Calculated properties

SOGGA gives a Sn-on-P substitution in orthorhombic PNF2 in Cmc21, no. 36 (site fraction 1/8) a net spin moment of the cell of 0.998 μB and a largest spin moment on one atom of 0.434 μB.
r2SCAN+D4 predicts that an In-on-Mg substitution (site 2 of 2) in monoclinic ZnMg2S3 in Cc, no. 9 (site fraction 1/12) has a net spin moment of the cell of 1 μB and a largest spin moment on one atom of 0.247 μB.
r²SCAN predicts that a Pb-on-Tl substitution (site 2 of 2) in rhombohedral SnTl2SrCl6 in R3, no. 146 (site fraction 1/8) has a net spin moment of the cell of 1 μB and a largest spin moment on one atom of 0.185 μB.
r²SCAN predicts that a Cu-on-Si substitution in orthorhombic BeSiN2 (site fraction 1/8) has a net spin moment of the cell of 3 μB and a largest spin moment on one atom of 0.852 μB.
PBEsol predicts that a neutral missing As atom in orthorhombic AlGa3P2As2 in Fmm2, no. 42 (supercell size: 32 atoms) (remark: doubtful) has a net spin moment of the cell of 0.412 μB and a largest spin moment on one atom of 0.038 μB.
HISS gives a Bi-on-Te substitution in tetragonal InAgTe2 in I-42d, no. 122 (site fraction 1/16) a net spin moment of the cell of 1 μB and a largest spin moment on one atom of 0.331 μB.
r2SCAN+rVV10 predicts that Ge substituting for N in SiC2N4 in Pn-3m (1 in 16) has a net spin moment of the cell of 1 μB and a largest spin moment on one atom of 0.105 μB.
r2SCAN+D4 gives neutral antisite Te on the Bi sublattice in a sheet of SiBiTe3 (supercell size: 30 atoms) a net spin moment of the cell of 1 μB and a largest spin moment on one atom of 0.397 μB.
PBEsol predicts that a neutral As vacancy (next to 4 In) in In3AlP2As2 in P3m1 (32-atom cell) (remark: doubtful: the moment doesn't fit the electron count, so bands are partly filled on this k-mesh) has a net spin moment of the cell of 0.557 μB and a largest spin moment on one atom of 0.059 μB.
r²SCAN predicts that Al substituting for Ti in V2Ti2O7 in C2/m (1 in 6) has a net spin moment of the cell of 11 μB and a largest spin moment on one atom of 1.597 μB.
r²SCAN predicts that a neutral missing Na atom in tetragonal CuNa2CsO2 in I4/mmm, no. 139 (supercell size: 30 atoms) has a net spin moment of the cell of 1 μB and a largest spin moment on one atom of 0.100 μB.
AM05 gives a Li-on-Mg substitution (site 1 of 2) in rhombohedral MnPbMg2O6 in R3, no. 146 (site fraction 1/8) a net spin moment of the cell of 11 μB and a largest spin moment on one atom of 2.590 μB.
M08-SO predicts that a Bi-on-Ca substitution in orthorhombic TiCaO3 in Pnma, no. 62 (doped with 12.5% bismuth) (remark: doubtful) has a net spin moment of the cell of 0.500 μB and a largest spin moment on one atom of 0.079 μB.
r²SCAN predicts that a vanadium-on-Ti substitution (site 3 of 3) in monoclinic Ti3PbO7 in P21/m, no. 11 (site fraction 1/12) has a net spin moment of the cell of 1 μB.
r²SCAN gives a F-on-S substitution (next to 3 Cr) in monoclinic CrCuSrS3 in P21/m, no. 11 (doped with 16.7% fluorine) a net spin moment of the cell of 7 μB and a largest spin moment on one atom of 3.333 μB.
AM05 gives Br substituting for V (site 2 of 3) in Ba2V3O9 in P21 (1 in 6) a net spin moment of the cell of 2.001 μB and a largest spin moment on one atom of 0.958 μB.
BEEF-vdW predicts that a vanadium-on-La substitution in rhombohedral GaLaO3 (site fraction 1/6) has a net spin moment of the cell of 2 μB and a largest spin moment on one atom of 1.821 μB.
TM gives a neutral missing Pu atom in cubic Al2Pu in Fd-3m, no. 227 (supercell size: 24 atoms) (remark: doubtful: the cell isn't fully relaxed) a net spin moment of the cell of 5.626 μB and a largest spin moment on one atom of 5.097 μB.
PBEsol+SOC gives a Re-on-Cd substitution in zinc blende CdTe (site fraction 1/16) (remark: doubtful) a net spin moment of the cell of 0.765 μB, a largest spin moment on one atom of 0.419 μB and a largest orbital moment on one atom, in size of 0.088 μB.
PBEsol gives a Zn-on-Li substitution in tetragonal CrLi2F6 in P42/mnm, no. 136 (site fraction 1/8) a net spin moment of the cell of 9 μB and a largest spin moment on one atom of 1.956 μB.
r2SCAN-L gives N substituting for O (2-fold site) in CsFeS2O8 in P-3 (4.17% N) (remark: not the ground state) a net spin moment of the cell of 14 μB and a largest spin moment on one atom of 4.050 μB.
HISS gives a Hg-on-Al substitution (site 2 of 3) in monoclinic Al3In4P3As4 in Cm, no. 8 (site fraction 1/9) (remark: doubtful) a net spin moment of the cell of 0.000 μB and a largest spin moment on one atom of 0.050 μB.
r²SCAN predicts that Ti substituting for Mg in MgC2 in P42/mnm (1 in 16) has a net spin moment of the cell of 2 μB and a largest spin moment on one atom of 1.135 μB.
HSE06 predicts that a Rh-on-Co substitution in cubic InCo4O8 in F-43m, no. 216 (site fraction 1/8) has a net spin moment of the cell of 2 μB and a largest spin moment on one atom of 1.312 μB.